{"formula": "Ni(CH2CHCH2)Cp adsorbed on Al-terminated Ni2Al3(10-11)", "xc": "rev-vdW-DF2", "zero-point energy change on adsorption [eV]": -0.05, "net Bader charge on the adsorbate [e]": -1.18, "work function change on adsorption (one adsorbate per 1.21 nm²) [eV]": 0.20, "highest harmonic wavenumber of the adsorbate [cm-1]": 3154}
{"formula": "N₂H₄ adsorbed on the Ir(100) surface", "xc": "rev-vdW-DF2", "zero-point energy change on adsorption [eV]": 0.09, "net Bader charge on the adsorbate [e]": 0.30, "work function change on adsorption (one adsorbate per 1.19 nm²) [eV]": -1.38, "highest harmonic wavenumber of the adsorbate [cm-1]": 3344}
{"formula": "HCHO adsorbed on Al/Ru-terminated RuAl(110)", "xc": "rev-vdW-DF2", "zero-point energy change on adsorption [eV]": 0.03, "net Bader charge on the adsorbate [e]": -0.87, "work function change on adsorption (one adsorbate per 1.01 nm²) [eV]": -0.15, "highest harmonic wavenumber of the adsorbate [cm-1]": 2967}